- Mg$_2$MnCl$_6$ (space group C2/m), 2D form, 1 layer: r2SCAN+rVV10 VBM depth below vacuum 6.92 eV
- CoS$_2$O$_6$F$_2$ (space group P$\bar{3}$), 2D form, 1 layer: DFT-r2SCAN VBM depth below vacuum 6.44 eV
- USb2O6 (space group C2/m), sheet, 2 layers: r2SCAN+D3(BJ) VBM depth below vacuum 6.18 eV
- MgCN2 (space group P63/mmc), (11-20) surface, 8.1 Å film: r2SCAN+rVV10 VBM depth below vacuum 5.33 eV
- ThNI (space group P4/nmm), sheet, 2 layers: HSE06+D3(BJ) VBM depth below vacuum 6.58 eV
- AgCd$_2$GaSe$_4$(100) (space group I$\bar{4}$2m), 12.0 Å film: DFT (LDA) VBM depth below vacuum 5.86 eV
- ordered Cd$_{0.5}$Hg$_{0.5}$Te(110) (space group I$\bar{4}$2d), 11.5 Å film: DFT-PBEsol VBM depth below vacuum 5.03 eV
- In$_3$AsS$_3$(010) (space group Cm), 4.0 Å film: DFT-PBEsol (remark: doubtful) VBM depth below vacuum 5.76 eV